DFT results

amorphous In-Ga-Zn oxide (In:Ga:Zn = 1:3:6), random atom, defect-free / r2SCAN ΔSCF (remark: not checked against measurements; a learned potential made the glass) / O 1s ⟨ΔEb⟩ over 64 sites (zero at the mean O binding energy of the film without defects) -0.04 eV / XPS binding-energy shift of O 1s from the oxygen average in the defect-free film (lowest value among 64 sites) -1.23 eV / O 1s core-level binding energy shift relative to the O average in the defect-free film (maximum over 64 sites) 1.30 eV / 1σ width of the O 1s core-level shift (CLS) distribution for 64 sites 0.45 eV / O 1s core-level binding energy shift relative to the O average in the defect-free film, averaged over the 8 sites bonded to 2 Ga and 1 Zn 0.41 eV / O 1s core-level binding energy shift relative to the O average in the defect-free film, averaged over the 3 sites bonded to 2 Ga and 2 Zn 0.66 eV
SiO2 on Si(110), O atom (bonded to 2 Si at 1.60 to 1.72 Å with an angle of 138°; 3.4 Å from the defect's centre; 0.1 Å into the amorphous SiO2 from the interface) at interstitial H (charge -1; 2.6 Å into the Si from the interface) in a stack / PBEsol ΔSCF on HSE06 geometries (remark: atoms' shifts narrowly missed their lab check; one small model of the interface) / O 1s BE shift vs. the same atom without the defect -1.07 eV / initial-state contribution to the O 1s core-level shift relative to the same atom without the defect -0.93 eV / ΔEB^final(O 1s), screening term only, vs. the same atom without the defect -0.14 eV
B1 MgO, Al_{Mg}-Na_{Mg} associate, charge 0, atom: O with 1 Al at 1.94 Å, 4 Mg at 2.02 to 2.27 Å and 1 Na at 2.22 Å, 1.9 Å from the defect / r2SCAN ΔSCF (remark: such values missed their lab check) / O 1s core-level binding energy shift from the defect-free crystal 0.02 eV / initial-state contribution to the O 1s core-level shift relative to the perfect crystal 0.00 eV / final-state contribution to the O 1s core-level shift relative to the perfect crystal 0.02 eV
monoclinic ZrO2 (space group P21/c), Cl on O's site next to a vacancy of O, charge +1, on the O site with 3 Zr at 2.05 to 2.16 Å, atom: O with 4 Zr at 2.06 to 2.31 Å, 4.4 Å from the defect / r2SCAN ΔSCF (remark: such values missed their lab check) / ΔEB(O 1s) relative to the same site in the perfect lattice 0.54 eV / O 1s XPS chemical shift vs. the mean of all oxygen sites in the defect-free crystal 0.76 eV / initial-state contribution to the O 1s core-level shift relative to the same site in the perfect crystal 0.50 eV / final-state contribution to the O 1s core-level shift relative to the same site in the perfect crystal 0.04 eV
monoclinic HfO2 (space group No. 14), Mg_{Hf}-Zr_{Hf} associate, charge 0, atom: O with 1 O at 1.50 Å, 1 Hf at 2.19 Å, 1 Zr at 2.22 Å and 1 Mg at 2.27 Å, 2.2 Å from the defect / PBEsol ΔSCF on r2SCAN geometries (remark: such values missed their lab check; less sure, as charge may have moved towards the hole) / ΔEB(O 1s) relative to the same site in the perfect lattice 2.29 eV / O 1s XPS chemical shift vs. the mean of all oxygen sites in the defect-free crystal 2.06 eV
a-HfO2/a-InGaZnO4 stack, O atom (bonded to 3 Zn at 1.92 to 2.09 Å and 1 In at 2.10 Å; 2.9 Å from the defect's centre; 0.2 Å into the amorphous InGaZnO4 from the interface) at an O vacancy with added F (charge +1; 0.9 Å into the amorphous InGaZnO4 from the interface) in a stack / PBEsol ΔSCF on HSE06 geometries (remark: atoms' shifts narrowly missed their lab check; one small model of the interface; includes a wider rearrangement of the stack) / oxygen 1s binding energy minus its average over the interior of the amorphous InGaZnO4 lacking the defect -0.08 eV / initial-state contribution to the O 1s core-level shift relative to the mean line position inside defect-free amorphous InGaZnO4 -0.09 eV / core-hole screening part of the oxygen 1s XPS peak shift from the mean position inside the defect-free amorphous InGaZnO4 layer 0.01 eV
ZB InP, Be_{In}-O_{P} associate, charge +2, atom: O with 1 Be at 1.50 Å and 1 P at 1.61 Å, part of the defect / r2SCAN ΔSCF (remark: such values missed their lab check; one k-point can split like atoms by about 0.3 eV) / ΔEB(O 1s) relative to O_P (q = +1) 0.80 eV / initial-state contribution to the O 1s core-level shift relative to substitutional O on the P site in charge state +1 -0.66 eV / final-state component of the O 1s CLS (vs. O_P with q = +1) 1.46 eV
β-Ga2O3, Ge_{Ga}-In_{Ga} associate, charge +1, on the Ga site with 4 O at 1.84 to 1.87 Å and the Ga site with 6 O at 1.94 to 2.07 Å, atom: O with 1 Ge at 1.76 Å, 1 Ga at 1.87 Å and 1 In at 2.13 Å, 1.8 Å from the defect / HSE06 ΔSCF on r2SCAN geometries (remark: such values missed their lab check) / ΔEB(O 1s) relative to the same site in the perfect lattice 1.06 eV / O 1s XPS chemical shift vs. the mean of all oxygen sites in the defect-free crystal 1.19 eV